Simulation summary

[rev-vdW-DF2//r2SCAN+rVV10] Cl2 adsorbed on bare amorphous InGaZnO4, coverage 0.86 per nm², reacted: split into Cl (on Zn) and Cl (on O and Zn), 1 Cl-Cl bond opened (remark: not checked against measurements; one small patch, and a learned potential made the glass; other products may be lower): energy of reactive adsorption from the gas phase, negative for exothermic adsorption = -1.40 eV
[r2SCAN+rVV10] F/Si(110) at a coverage of one F on every top-layer Si atom, etch step (*Si)(*SiF)SiF2 + H(g) → (*Si)SiHF2 + *SiF• (H• breaking the Si-Si chain bond; once the site has reacted with 1 F2), 1.25 nm² supercell (remark: this method missed its lab check on barriers; no saddle was found; semilocal DFT tends to lower or remove radicals' barriers): activation energy relative to the start of the reaction path = 0.00 eV
[PBEsol on HSE06 geometries] α-quartz O2Si (space group P3221), Cu_Si, charge 0, spin 3/2, about C2 symmetry, nucleus: Si with 4 O at 1.61 to 1.63 Å, 3.11 Å from the atom with the most spin, mean of 2 alike, the higher in isotropic coupling's size of 2 such: Voronoi spin population of the atom = 0.007 electrons
[RPBE//rev-vdW-DF2] HCHO* → CH2* + O* on Ir(111) already carrying 13.6 × 10¹⁴ F adatoms/cm², 1.03 nm² surface supercell (remark: the barrier may be too high, as the path starts above the reactants' lowest state): transition-state energy relative to the adsorbed reactant = 1.76 eV, E_a,rev (from separately adsorbed products) = 0.12 eV